Computed values

* InNaOS [Pmm2, orthorhombic], neutral vacancy on the oxygen sublattice, 32-atom simulation cell, with respect to the elemental phases: MACE-MPA-0 (machine-learned potential) formation energy 3.7 eV
* NbTi3Si4 [Pmmm], neutral Si vacancy (site 2 of 2), under -1.2% of biaxial strain in the (001) plane (on the ordered crystal's own axes), 32-atom cell, from the pure elements: PBEsol formation energy 2.3 eV
* SnSi3 [P-4m2, tetragonal], neutral lithium interstitial defect, 32-site supercell, μ_Si at the Si-rich limit: r²SCAN (remark: doubtful: it includes the strain energy of another functional's geometry) formation energy 0.1 eV
* WO2 [P63/mmc], neutral O interstitial, 24-atom cell, O-rich: SCAN (remark: doubtful: it includes the strain energy of another functional's geometry) formation energy 2.9 eV
* Sc3BiSe2Te3S, neutral vacancy on the tellurium sublattice (next to 3 Sc) in a sheet, 20-atom simulation cell, with respect to the elemental phases: SevenNet-0 (machine-learned potential) formation energy 1.7 eV
* Ni20Mg3B6 [Fm-3m, cubic], neutral magnesium-on-nickel antisite defect (3-fold site), 29-atom simulation cell, with respect to the elemental phases: r²SCAN (remark: doubtful: it includes the strain energy of another functional's geometry) formation energy 0.9 eV
* NiCo3Si8 [I4/mmm, tetragonal], neutral nickel interstitial, 24-atom simulation cell, with respect to the elemental phases: AM05 (remark: doubtful: it includes the strain energy of another functional's geometry) formation energy -0.4 eV
* InAuSb2 [P3m1], neutral In vacancy, 36-atom cell, from the pure elements: PBEsol formation energy 1.0 eV
* C15 Ir2Ca [Fd-3m, cubic], neutral boron interstitial defect, 24-site supercell, μ_Ca at the Ca-rich limit: PBE (remark: doubtful: it includes the strain energy of another functional's geometry) formation energy 1.8 eV
* alpha-AlLiO2, neutral vacancy on the aluminum sublattice, 64-atom simulation cell, with respect to the elemental phases: RPBE (remark: doubtful: it includes the strain energy of another functional's geometry) formation energy 11.0 eV
* AlGaInAs3 [Imm2, orthorhombic], neutral vacancy on the arsenic sublattice (next to 2 Al and 2 In), 30-atom simulation cell, with respect to the elemental phases: LDA (remark: doubtful: it includes the strain energy of another functional's geometry) formation energy 3.2 eV
* SnGe3SSe3 [Pm], neutral Sn vacancy, 32-atom cell, from the pure elements: PET-OMat-S (machine-learned potential) (remark: doubtful: it includes the strain energy of another functional's geometry) formation energy 1.3 eV
* W2C [P-31m, trigonal], neutral vacancy on the tungsten sublattice, 27-site supercell, μ_W at the W-rich limit: PET-MAD-S 1.6 (machine-learned potential) formation energy 2.0 eV
* Ti [Fm-3m, cubic], neutral titanium interstitial, 36-atom simulation cell, with respect to the elemental phases: PBEsol formation energy 2.6 eV
* CSi3 [P3m1, trigonal], neutral vacancy on the carbon sublattice (site 2 of 2), Si-rich chemical potentials, 32 atoms per supercell, biaxial ε_∥ = -0.5% in (0001): r²SCAN (remark: doubtful: it includes the strain energy of another functional's geometry) formation energy 0.4 eV
* Li4Na2HgPb [P4/mmm], neutral Hg vacancy, 32-atom cell, from the pure elements: PBEsol formation energy 1.3 eV
* SnHgNa2 [F-43m, cubic], neutral vacancy on the mercury sublattice, 32-atom simulation cell, with respect to the elemental phases: PBEsol formation energy 1.0 eV
* MnSe [P-3m1, trigonal], neutral vacancy on the selenium sublattice, 36-site supercell, μ_Se at the Se-rich limit: LDA (remark: doubtful: it includes the strain energy of another functional's geometry) formation energy 3.7 eV
* Nb2W2Se5Te3 [P3m1], neutral Nb vacancy (next to 6 Se), 36-atom cell, from the pure elements: rev-vdW-DF2 formation energy 4.6 eV
* TaSi2C3 [P3m1], neutral Ta vacancy (site 1 of 2), 48-atom cell, from the pure elements: r²SCAN formation energy 3.8 eV
* GaIn4As5 [Cm, monoclinic], neutral oxygen interstitial defect, 30-atom simulation cell, with respect to the elemental phases: WC (remark: doubtful: it includes the strain energy of another functional's geometry) formation energy -1.0 eV
* TaNb2Al9 [Immm], neutral Al vacancy (site 4 of 4), 36-atom cell, from the pure elements: r²SCAN formation energy 2.4 eV
* W2MoSi6 [C222], neutral W vacancy, 36-atom cell, from the pure elements: PET-OMAD-S (machine-learned potential) formation energy 2.5 eV
* InScN2 [C2/m, monoclinic], neutral scandium-on-indium antisite defect, 32-atom simulation cell, with respect to the elemental phases: PBEsol formation energy -4.5 eV
* NiCo4Si10 [C2/m, monoclinic], neutral nickel interstitial, 45-atom simulation cell, with respect to the elemental phases: MACE-MPA-0 (machine-learned potential) formation energy 0.3 eV
* Cu3Au-type Ir3Ta, neutral vacancy on the iridium sublattice, 32-site supercell, μ_Ir at the Ir-rich limit: PBEsol formation energy 3.5 eV
* Ga6P5As [P3m1], neutral As-on-Ga antisite (site 2 of 6), 36-atom cell, from the pure elements: MACE-MPA-0 (machine-learned potential) formation energy 1.9 eV
* CdPtY [I4mm, tetragonal], neutral carbon interstitial defect, 27-atom simulation cell, with respect to the elemental phases: LDA (remark: doubtful: it includes the strain energy of another functional's geometry) formation energy 1.8 eV
* antifluorite K2O [Fm-3m], neutral Cu interstitial, 48-atom cell, K-rich: SevenNet-l3i5 (machine-learned potential) formation energy 2.3 eV
* Ti3SrBa2O9 [Pm, monoclinic], neutral vacancy on the oxygen sublattice (site 1 of 9), 30-atom simulation cell, with respect to the elemental phases: PBEsol (remark: doubtful) formation energy 5.4 eV
* AlInSc2N4 [Cm, monoclinic], neutral vacancy on the scandium sublattice (site 2 of 2), 32-atom simulation cell, with respect to the elemental phases: LDA (remark: doubtful: it includes the strain energy of another functional's geometry) formation energy 9.7 eV
* rock-salt ScS, neutral vacancy on the scandium sublattice, 32-site supercell, μ_S at the S-rich limit: PBE formation energy -2.9 eV